Computed values

In3Ti (space group I4/mmm, No. 139)
functional: r2SCAN
computed E_gap: 0.00 eV